Computed values

Calculations on cesium nitrite (C2) with HSE06 yield a calculated band gap of 4.51 eV.
With HSE06+D3, we obtain for BClBrI (P2_1/m) (pressure: 3 GPa) a frequency of the lowest Γ-point optical mode (negative values denote imaginary frequencies) of 34.73 cm-1.
Calculations on diindium pentatelluride(I) (Cc) with LDA yield an electron effective mass of 0.18 m0.
With PBEsol, we obtain for CaMg2La (Fm-3m) a volume per atom of 30.1 A^3/atom.
Calculations on BaIrRh (Imma) with r²SCAN yield a volumetric mass density of 11.79 g/cc, an avg. NN distance r_NN of 2.882 Å, a lattice parameter a of 5.336 Å, a lattice constant b of 5.702 Å, a unit-cell edge length c of 8.008 Å and a Ba-site bond length averaged over the 16 nearest neighbours of 3.301 Å.
With LDA (VWN), we obtain for Hf2PdAg (P4/mmm) (on the lattice of Lu2PdAg) (remark: doubtful) a mean Fermi speed of 3.190 10⁵ m/s.
With r²SCAN, we obtain for ScRhZn4 (F-43m) (under uniaxial strain of +2.4% in the [001] direction, other dimensions fixed) (remark: without LO-TO splitting) a maximum zone-center phonon frequency (no LO-TO splitting) of 329 cm-1.
Calculations on double perovskite tricalcium tungstate (shear strain of +2.25% between the [100] and [010] directions) with DD-r2SCANH yield a calculated direct band gap of 5.904 eV.
Calculations on TiSiO4 (I-4m2) with PBEsol yield a c33 of 312.6 GPa, a c44 of 87.81 GPa, a Poisson's ratio (Voigt–Reuss–Hill average) of 0.310, an isotropic aggregate V_P of 9.464 km/s, a polycrystalline transverse sound velocity of 4.963 km/s and a Debye characteristic temperature from elastic data of 767.3 K.
With HSE06, we obtain for Co2MnIn (Fm-3m) (remark: doubtful) a frequency of the lowest Γ-point optical mode (negative values denote imaginary frequencies) of 166.3 cm-1.
Calculations on SnPbHf2O6 (R3m) with revTPSS (remark: doubtful: it includes the strain energy of another functional's geometry) yield an energy relative to the composition-weighted average of PbHfO3 and SnHfO3 in their R3c forms of 3.501 meV/atom.
With r²SCAN, we obtain for Ba3SrNb2O9 (P-3m1) a lattice parameter a of 5.958 Å, a unit-cell edge length c of 7.644 Å, a volumetric mass density of 5.860 g/cc, an avg. NN distance r_NN of 2.173 Å, a minimum distance from Nb to its nearest neighbors of 1.894 Å and a longest Nb–X distance (X = first-shell neighbor) of 1.894 Å.
With WC, we obtain for cubic perovskite YAlO3 (Pm-3m) a calculated direct band gap of 3.424 eV.
Calculations on ordered Zr0.5Ti0.5Zn2 (F-43m) with r²SCAN (remark: without LO-TO splitting) yield a maximum zone-center phonon frequency (no LO-TO splitting) of 291 cm-1.
Calculations on Ca2Zn2SiGa (P-6m2) with HSE06 yield a formation energy of -0.39 eV per atom.
Calculations on Pt2InF8 (C2/m) (+3% equibiaxial strain in (010)) with r²SCAN yield a longest Pt–X distance (X = first-shell neighbor) of 2.048 Å.
With DD-RSH-CAM, we obtain for TiMn2O6 (P-31m) (remark: not the ground state) a magnetization M of 0.67 Bohr magnetons per atom.
Calculations on ScZrRh2 (Fm-3m) with MS2 yield a formation energy of -0.89 eV per atom.
With HSE12, we obtain for inverse perovskite Sr3SnO (-0.8% uniaxial deformation along [001]) a calculated band gap of 0.31 eV.
With rev-vdW-DF2, we obtain for NaBaCaAgBr6 (R3) a volume per atom of 33.1 A^3/atom.
With PBEsol, we obtain for InGa2Al2P5 (I-4m2) a volume per atom of 21.2 A^3/atom.
Calculations on cubic Laves phase NbCr2 with r²SCAN yield a calculated band gap of 0.00 eV.
With r²SCAN, we obtain for K4Ta3NbO12 (Im-3m) (remark: doubtful: two programs disagree under PBEsol) a frequency of the lowest Γ-point optical mode (negative values denote imaginary frequencies) of -109.2 cm-1.
Calculations on CrAu3 (Pm-3m) with HSE06 yield a formation energy of -0.12 eV per atom.